DFT results

Co4Ni5 [No. 139] / DFT-PBEsol / vt (polycrystal): 3.588 km/s / θD^el: 545.9 K
FSSr [No. 12] / DFT-PBEsol / vt (polycrystal): 2.661 km/s / θD^el: 330.6 K
CuI2Rb3 [No. 71] / DFT-PBEsol / vt (polycrystal): 1.185 km/s / θD^el: 109.4 K
Al3As2Ga3P4 [No. 156] / DFT-PBEsol / vt (polycrystal): 3.535 km/s / θD^el: 423.4 K
InN6Sc4Y [No. 47] / DFT-PBEsol / vt (polycrystal): 5.020 km/s / θD^el: 723.4 K
ZnInGaTe2Se2 [C2] / MACE-MPA-0 (machine-learned potential) / vt (polycrystal): 1.803 km/s / θD^el: 192.0 K
ordered In0.5Al0.5Sb0.75As0.25 [No. 115] / DFT-PBEsol / vt (polycrystal): 2.290 km/s / θD^el: 244.2 K
As4Sb2Y3Zr3 [No. 2] / PET-MAD-S 1.6 (machine-learned potential) / vt (polycrystal): 2.943 km/s / θD^el: 338.1 K
MgBeSnPbP2As2 [P1] / DFT-PBEsol / vt (polycrystal): 2.432 km/s / θD^el: 280.7 K
Mg2SnTe4Tl2 [No. 12] / DFT-PBEsol / vt (polycrystal): 1.399 km/s / θD^el: 146.5 K
InO6Y3 [No. 146] / DFT-PBEsol / vt (polycrystal): 3.247 km/s / θD^el: 450.3 K
Pt2Ge2TeS [P21] / PET-MAD-S 1.6 (machine-learned potential) / vt (polycrystal): 2.618 km/s / θD^el: 324.3 K